Calculated properties

A two-dimensional (2D) nanosheet of MnBi₂Te₄ (strained -0.8% along both in-plane axes) was studied in PBE+U, where its magnetization M equals 0.71 μB/atom.
hexagonal MnSb was studied in GGA-PBE, where its magnetization M equals 1.58 μB/atom. Measurements on MnSb (P63/mmc) find a saturation moment per atom of 1.76 μB (extrapolated to 0 K).
Within GGA-PBE, TaMnFe4 [P-6m2] is found to have a magnetization M of 1.57 μB/atom.
Within WC, Sc₃FeC₄ [Immm, orthorhombic] is found to have a magnetization M of 0.07 μB/atom.
MoCo₂Al [P4/mmm, tetragonal] was studied in GGA-PBE (remark: doubtful), where its magnetization M equals 0.48 μB/atom.
Within GGA-PBEsol, FeNiB [Fmmm] (+3% uniaxial strain along [001], other dimensions held) is found to have a magnetization M of 0.59 μB/atom.
LiFeF4 [Cmmm] was studied in GGA-PBE (remark: not the ground state), where its magnetization M equals 0.83 μB/atom.
Fe₃CoMnNi [P4mm, tetragonal] (applied [001]–[110] shear of +3.6%) was studied in optB88-vdW (remark: doubtful), where its magnetization M equals 0.86 μB/atom.
Within GGA-PBE, PbCaRu₂O₆ [I4̄2m, tetragonal] is found to have a magnetization M of 0.34 μB/atom.
Within WC, TaVN₂ [P4/mmm, tetragonal] is found to have a magnetization M of 0.18 μB/atom.
Within r²SCAN, Sr₄ZrMn₃O₁₂ [Cmmm, orthorhombic] is found to have a magnetization M of 0.15 μB/atom.
MnTi₂O₄ [Fd3̄m, cubic] was studied in MS2, where its magnetization M equals 0.43 μB/atom.